Calculated properties

Sr3Sc2O5Te (space group P4/mmm) by N12 → incompressibility 85 GPa
orthorhombic Au₄InLu (space group Cmmm) by DFT (PBEsol) → incompressibility 128 GPa